Q: What does HSE06 + spin-orbit coupling give for n-type carriers in rocksalt GaN?
A: The S (900 K, doping 1e+18 cm⁻³) is -556 μV/K, the S (900 K, doping 1e+19 cm⁻³) is -359 μV/K and the S (900 K, doping 1e+20 cm⁻³) is -173 μV/K.

Q: What does HSE06 + spin-orbit coupling give for electrons in Bi2ZnO4 (C2/m)?
A: The S (900 K, doping 1e+18 cm⁻³) is -622 μV/K, the S (900 K, doping 1e+19 cm⁻³) is -424 μV/K, the S (900 K, doping 1e+20 cm⁻³) is -231 μV/K and the S (900 K, doping 1e+21 cm⁻³) is -71 μV/K.

Task: estimate the HSE06 + spin-orbit coupling result for free holes in hexagonal Te2Se (P6_3mc).
Answer: S (900 K, doping 1e+18 cm⁻³) -32 μV/K, S (900 K, doping 1e+19 cm⁻³) 177 μV/K, S (900 K, doping 1e+20 cm⁻³) 340 μV/K and S (900 K, doping 1e+21 cm⁻³) 159 μV/K

Q: What does HSE06 + spin-orbit coupling give for holes in Ga3AsTeSe2 (Cm)?
A: The S (900 K, doping 1e+18 cm⁻³) is 542 μV/K, the S (900 K, doping 1e+19 cm⁻³) is 408 μV/K, the S (900 K, doping 1e+20 cm⁻³) is 220 μV/K and the S (900 K, doping 1e+21 cm⁻³) is 74 μV/K.

Q: What does r2SCAN + spin-orbit coupling give for free holes in tetragonal AgCu2TaSe4 (P-42m)?
A: The S (900 K, doping 1e+18 cm⁻³) is 709 μV/K, the S (900 K, doping 1e+19 cm⁻³) is 512 μV/K, the S (900 K, doping 1e+20 cm⁻³) is 317 μV/K and the S (900 K, doping 1e+21 cm⁻³) is 148 μV/K.

Task: estimate the HSE06 + spin-orbit coupling result for electrons in La2Bi4O9 (C2).
Answer: S (900 K, doping 1e+18 cm⁻³) -723 μV/K, S (900 K, doping 1e+19 cm⁻³) -524 μV/K, S (900 K, doping 1e+20 cm⁻³) -326 μV/K and S (900 K, doping 1e+21 cm⁻³) -131 μV/K

Task: estimate the r2SCAN + spin-orbit coupling result for n-type carriers in orthorhombic Ca2ZnBi2 (Cmc2_1) (remark: The undoped crystal's own electrons and holes change the coefficient by 10 μV/K or more up to 10²⁰ per cm³ at 300 K, up to 10²⁰ at 600 K and up to 10²⁰ at 900 K, and the second set's often at heavier doping and lower temperature too. Those values hang on the overlap, and on giving electrons and holes the same relaxation time. r2SCAN can close a real gap. HSE06 gives these bands no gap).
Answer: S (900 K, doping 1e+18 cm⁻³) -22 μV/K, S (900 K, doping 1e+19 cm⁻³) -29 μV/K, S (900 K, doping 1e+20 cm⁻³) -79 μV/K and S (900 K, doping 1e+21 cm⁻³) -67 μV/K

Task: estimate the r2SCAN + spin-orbit coupling result for electrons in 1T-HfTe2 (P-3m1) (remark: The undoped crystal's own electrons and holes change the coefficient by 10 μV/K or more up to 10²¹ per cm³ at 300 K, up to 10²¹ at 600 K and up to 10²¹ at 900 K, and the second set's often at heavier doping and lower temperature too. Those values hang on the overlap, and on giving electrons and holes the same relaxation time. r2SCAN can close a real gap. HSE06 gives these bands no gap).
Answer: S (900 K, doping 1e+18 cm⁻³) -43 μV/K, S (900 K, doping 1e+19 cm⁻³) -44 μV/K, S (900 K, doping 1e+20 cm⁻³) -49 μV/K and S (900 K, doping 1e+21 cm⁻³) -67 μV/K

Q: What does r2SCAN + spin-orbit coupling give for n-type carriers in triclinic BaAg2GeTe3S (P1) (remark: The undoped crystal's own electrons and holes change the coefficient by 10 μV/K or more up to 10¹⁹ per cm³ at 600 K and up to 10¹⁹ at 900 K, and the second set's often at heavier doping and lower temperature too. Those values hang on the gap, and on giving electrons and holes the same relaxation time. r2SCAN usually makes a gap too narrow. HSE06 gives these bands a gap of 0.65 eV)?
A: The S (900 K, doping 1e+18 cm⁻³) is -36 μV/K, the S (900 K, doping 1e+19 cm⁻³) is -134 μV/K, the S (900 K, doping 1e+20 cm⁻³) is -167 μV/K and the S (900 K, doping 1e+21 cm⁻³) is -72 μV/K.

Task: estimate the r2SCAN + spin-orbit coupling result for n-type carriers in monoclinic Ba2SnSbAs (P2_1/m) (remark: The undoped crystal's own electrons and holes change the coefficient by 10 μV/K or more up to 10¹⁸ per cm³ at 300 K, up to 10¹⁹ at 600 K and up to 10¹⁹ at 900 K, and the second set's often at heavier doping and lower temperature too. Those values hang on the gap, and on giving electrons and holes the same relaxation time. r2SCAN usually makes a gap too narrow. HSE06 gives these bands a gap of 0.28 eV).
Answer: S (900 K, doping 1e+18 cm⁻³) -107 μV/K, S (900 K, doping 1e+19 cm⁻³) -127 μV/K and S (900 K, doping 1e+20 cm⁻³) -138 μV/K

Q: What does r2SCAN + spin-orbit coupling give for n-type carriers in orthorhombic Sr3Rh8B6 (Fmmm) (remark: The undoped crystal's own electrons and holes change the coefficient by 10 μV/K or more up to 10²¹ per cm³ at 300 K, up to 10²¹ at 600 K and up to 10²¹ at 900 K, and the second set's often at heavier doping and lower temperature too. Those values, of which some even have their sign reversed, hang on the overlap, and on giving electrons and holes the same relaxation time. r2SCAN can close a real gap. HSE06 gives these bands no gap)?
A: The S (900 K, doping 1e+18 cm⁻³) is 2 μV/K, the S (900 K, doping 1e+19 cm⁻³) is 2 μV/K, the S (900 K, doping 1e+20 cm⁻³) is 3 μV/K and the S (900 K, doping 1e+21 cm⁻³) is 8 μV/K.

Q: What does r2SCAN + spin-orbit coupling give for holes in Tl3NbS4 (I-43m)?
A: The S (900 K, doping 1e+18 cm⁻³) is 773 μV/K, the S (900 K, doping 1e+19 cm⁻³) is 575 μV/K, the S (900 K, doping 1e+20 cm⁻³) is 377 μV/K and the S (900 K, doping 1e+21 cm⁻³) is 183 μV/K.

Task: estimate the HSE06 + spin-orbit coupling result for free holes in orthorhombic BaYAgSe3 (Cmcm).
Answer: S (900 K, doping 1e+18 cm⁻³) 624 μV/K, S (900 K, doping 1e+19 cm⁻³) 427 μV/K, S (900 K, doping 1e+20 cm⁻³) 241 μV/K and S (900 K, doping 1e+21 cm⁻³) 94 μV/K

Q: What does HSE06 give for free holes in rocksalt NdN?
A: The S (900 K, doping 1e+18 cm⁻³) is -33 μV/K, the S (900 K, doping 1e+19 cm⁻³) is 388 μV/K, the S (900 K, doping 1e+20 cm⁻³) is 346 μV/K and the S (900 K, doping 1e+21 cm⁻³) is 181 μV/K.

Task: estimate the r2SCAN + spin-orbit coupling result for holes in CaBiO3 (R3).
Answer: S (900 K, doping 1e+18 cm⁻³) 786 μV/K, S (900 K, doping 1e+19 cm⁻³) 588 μV/K, S (900 K, doping 1e+20 cm⁻³) 389 μV/K and S (900 K, doping 1e+21 cm⁻³) 190 μV/K

Q: What does HSE06 + spin-orbit coupling give for free holes in monoclinic Ag2CO3 (P2_1/m)?
A: The S (900 K, doping 1e+18 cm⁻³) is 752 μV/K, the S (900 K, doping 1e+19 cm⁻³) is 554 μV/K, the S (900 K, doping 1e+20 cm⁻³) is 356 μV/K and the S (900 K, doping 1e+21 cm⁻³) is 163 μV/K.

Task: estimate the r2SCAN + spin-orbit coupling result for free holes in trigonal SrMg2BiSb (P3m1) (remark: The undoped crystal's own electrons and holes change the coefficient by 10 μV/K or more up to 10¹⁸ per cm³ at 900 K, and the second set's often at heavier doping and lower temperature too. Those values hang on the gap, and on giving electrons and holes the same relaxation time. r2SCAN usually makes a gap too narrow. HSE06 gives these bands a gap of 0.86 eV).
Answer: S (900 K, doping 1e+18 cm⁻³) 269 μV/K, S (900 K, doping 1e+19 cm⁻³) 354 μV/K and S (900 K, doping 1e+20 cm⁻³) 183 μV/K

Task: estimate the HSE06 result for free holes in hexagonal ErAgGe (P-62m).
Answer: S (900 K, doping 1e+18 cm⁻³) -12 μV/K, S (900 K, doping 1e+19 cm⁻³) -11 μV/K, S (900 K, doping 1e+20 cm⁻³) -3 μV/K and S (900 K, doping 1e+21 cm⁻³) 56 μV/K

Q: What does HSE06 + spin-orbit coupling give for holes in Zr2InC MAX phase (P63/mmc)?
A: The S (900 K, doping 1e+18 cm⁻³) is 7 μV/K, the S (900 K, doping 1e+19 cm⁻³) is 7 μV/K, the S (900 K, doping 1e+20 cm⁻³) is 7 μV/K and the S (900 K, doping 1e+21 cm⁻³) is 10 μV/K.

Task: estimate the r2SCAN + spin-orbit coupling result for n-type carriers in orthorhombic LaIrO3 (Pnma) (remark: The undoped crystal's own electrons and holes change the coefficient by 10 μV/K or more up to 10¹⁹ per cm³ at 900 K, and the second set's often at heavier doping and lower temperature too. Those values hang on the gap, and on giving electrons and holes the same relaxation time. r2SCAN usually makes a gap too narrow. HSE06 gives these bands a gap of 2.16 eV).
Answer: S (900 K, doping 1e+18 cm⁻³) -409 μV/K, S (900 K, doping 1e+19 cm⁻³) -632 μV/K, S (900 K, doping 1e+20 cm⁻³) -452 μV/K and S (900 K, doping 1e+21 cm⁻³) -259 μV/K

Q: What does r2SCAN + spin-orbit coupling give for free holes in tetragonal Cd4Te2SeS (I-42m) (remark: The undoped crystal's own electrons and holes change the coefficient by 10 μV/K or more up to 10¹⁸ per cm³ at 900 K, and the second set's often at heavier doping and lower temperature too. Those values hang on the gap, and on giving electrons and holes the same relaxation time. r2SCAN usually makes a gap too narrow. HSE06 gives these bands a gap of 1.16 eV)?
A: The S (900 K, doping 1e+18 cm⁻³) is 494 μV/K, the S (900 K, doping 1e+19 cm⁻³) is 452 μV/K, the S (900 K, doping 1e+20 cm⁻³) is 269 μV/K and the S (900 K, doping 1e+21 cm⁻³) is 126 μV/K.

Q: What does HSE06 + spin-orbit coupling give for free holes in orthorhombic CuHg2AlTe4 (Pmn2_1)?
A: The S (900 K, doping 1e+18 cm⁻³) is 537 μV/K, the S (900 K, doping 1e+19 cm⁻³) is 399 μV/K, the S (900 K, doping 1e+20 cm⁻³) is 218 μV/K and the S (900 K, doping 1e+21 cm⁻³) is 71 μV/K.

Task: estimate the HSE06 + spin-orbit coupling result for holes in Cd2Ru(CN)6 (P-31m).
Answer: S (900 K, doping 1e+18 cm⁻³) 788 μV/K, S (900 K, doping 1e+19 cm⁻³) 590 μV/K, S (900 K, doping 1e+20 cm⁻³) 392 μV/K and S (900 K, doping 1e+21 cm⁻³) 204 μV/K

Task: estimate the HSE06 + spin-orbit coupling result for free holes in orthorhombic Rb2Au3Tl (Pmma).
Answer: S (900 K, doping 1e+18 cm⁻³) -14 μV/K, S (900 K, doping 1e+19 cm⁻³) -14 μV/K, S (900 K, doping 1e+20 cm⁻³) -10 μV/K and S (900 K, doping 1e+21 cm⁻³) 11 μV/K

Task: estimate the HSE06 + spin-orbit coupling result for holes in Ca3AlAs3 (Pnma).
Answer: S (900 K, doping 1e+18 cm⁻³) 619 μV/K, S (900 K, doping 1e+19 cm⁻³) 424 μV/K, S (900 K, doping 1e+20 cm⁻³) 238 μV/K and S (900 K, doping 1e+21 cm⁻³) 101 μV/K

Task: estimate the r2SCAN + spin-orbit coupling result for n-type carriers in tetragonal CuAlGeTe4 (I-4) (remark: The undoped crystal's own electrons and holes change the coefficient by 10 μV/K or more up to 10¹⁸ per cm³ at 300 K, up to 10¹⁹ at 600 K and up to 10²⁰ at 900 K, and the second set's often at heavier doping and lower temperature too. Those values, of which some even have their sign reversed, hang on the gap, and on giving electrons and holes the same relaxation time. r2SCAN usually makes a gap too narrow. HSE06 gives these bands a gap of 0.56 eV).
Answer: S (900 K, doping 1e+18 cm⁻³) 13 μV/K, S (900 K, doping 1e+19 cm⁻³) -49 μV/K, S (900 K, doping 1e+20 cm⁻³) -168 μV/K and S (900 K, doping 1e+21 cm⁻³) -94 μV/K

Task: estimate the r2SCAN + spin-orbit coupling result for electrons in Ca3HfZr2N6 (C2/m) (remark: The undoped crystal's own electrons and holes change the coefficient by 10 μV/K or more up to 10¹⁸ per cm³ at 900 K, and the second set's often at heavier doping and lower temperature too. Those values hang on the gap, and on giving electrons and holes the same relaxation time. r2SCAN usually makes a gap too narrow. HSE06 gives these bands a gap of 1.38 eV).
Answer: S (900 K, doping 1e+18 cm⁻³) -475 μV/K, S (900 K, doping 1e+19 cm⁻³) -418 μV/K, S (900 K, doping 1e+20 cm⁻³) -229 μV/K and S (900 K, doping 1e+21 cm⁻³) -78 μV/K

Task: estimate the HSE06 + spin-orbit coupling result for free holes in monoclinic Mg2TeO5 (C2/c).
Answer: S (900 K, doping 1e+18 cm⁻³) 828 μV/K, S (900 K, doping 1e+19 cm⁻³) 630 μV/K, S (900 K, doping 1e+20 cm⁻³) 431 μV/K and S (900 K, doping 1e+21 cm⁻³) 236 μV/K

Q: What does HSE06 + spin-orbit coupling give for electrons in RbCuC2 (P42/mmc)?
A: The S (900 K, doping 1e+18 cm⁻³) is -630 μV/K, the S (900 K, doping 1e+19 cm⁻³) is -435 μV/K, the S (900 K, doping 1e+20 cm⁻³) is -258 μV/K and the S (900 K, doping 1e+21 cm⁻³) is -112 μV/K.

Task: estimate the r2SCAN + spin-orbit coupling result for free holes in rhombohedral SnS2 (R-3m).
Answer: S (900 K, doping 1e+18 cm⁻³) 827 μV/K, S (900 K, doping 1e+19 cm⁻³) 630 μV/K, S (900 K, doping 1e+20 cm⁻³) 432 μV/K and S (900 K, doping 1e+21 cm⁻³) 243 μV/K

Task: estimate the r2SCAN + spin-orbit coupling result for holes in Nd2O2(O2) (C2/m).
Answer: S (900 K, doping 1e+18 cm⁻³) 847 μV/K, S (900 K, doping 1e+19 cm⁻³) 649 μV/K, S (900 K, doping 1e+20 cm⁻³) 451 μV/K and S (900 K, doping 1e+21 cm⁻³) 256 μV/K

Q: What does HSE06 + spin-orbit coupling give for holes in RhSbS (P213)?
A: The S (900 K, doping 1e+18 cm⁻³) is 701 μV/K, the S (900 K, doping 1e+19 cm⁻³) is 505 μV/K, the S (900 K, doping 1e+20 cm⁻³) is 310 μV/K and the S (900 K, doping 1e+21 cm⁻³) is 136 μV/K.